Computed values

Q: What does HSE06 hybrid DFT give for CoPt7 [Fm-3m] (remark: doubtful)?
A: The magnetic moment is 0.62 μB/atom.